DFT results

Calculations on a neutral vacant silicon site in Zr2ZnSi [Amm2, orthorhombic] (28-atom simulation cell, with respect to the elemental phases) with SevenNet-l3i5 (machine-learned potential) yield a formation energy of 3.01 eV.
With r²SCAN, we obtain for a neutral silicon self-interstitial in stillwellite-type LaBSiO5 [P31, trigonal] (24-atom simulation cell, with respect to the elemental phases) a formation energy of 5.49 eV.